When arsenopyrite-type AsFeTe is calculated with LDA, the average volume per atom is 17 Å^3/atom.
We ran PET-OMAD-S (machine-learned potential) on Sc2YN3 (Immm) and found that its average volume per atom is 12 Å^3/atom.
We ran HSE12 on Mg2O8PbSnZn2 (C2/m, no. 12) and found that its theoretical electronic band gap is 3.5 eV.
We ran PET-OMat-S (machine-learned potential) on MgZn4SSe4 (R3m) and found that its bulk elastic modulus is 55 GPa.
When NaLaRuH6 (F-43m) (+2.25% shear strain between [001] and [110]) is calculated with r2SCAN (remark: without LO-TO splitting), the highest phonon wavenumber at q = 0 (without LO–TO splitting) is 1830 cm⁻¹.
When AlAsPSc (Cm, no. 8) is calculated with evGW@r2SCAN, the theoretical electronic band gap is 2.4 eV.
We ran r2SCAN on cobalt palladium silicide (CoPdSi) (F-43m, no. 216) and found that its C44 is 49.01 GPa, its ν (Hill average) is 0.344, its longitudinal wave speed c_L in a polycrystal is 5.958 km/s, its transverse wave speed c_T in a polycrystalline solid is 2.903 km/s and its θ_D from the mean sound velocity is 407.2 K.
When TiV2Mo9 (Immm) is calculated with HSE06, the average volume per atom is 15 Å^3/atom.
When intermetallic SrCo2In2 (I4/mmm, no. 139) is calculated with PET-OMat-S (machine-learned potential), the average volume per atom is 21 Å^3/atom.
When tin lead silicide (Sn2PbSi5) (Cmm2, no. 35) is calculated with r2SCAN, the density of states within about 0.2 eV of the Fermi energy is 0.044 states/eV per atom.
We ran HLE17 on BeCdGeOS3 (P1, no. 1) (+1% biaxial strain parallel to (010)) and found that its theoretical direct band gap is 2.599 eV.
We ran HSE06 on Cu4GeS6Si (Cm, no. 8) and found that its theoretical direct band gap is 0.841 eV.